First-principles data

[BLYP] NaAg2LaP2 in P-3m1, #164 (remark: doubtful: it includes the strain energy of another functional's geometry): ΔH_f = -0.65 eV per atom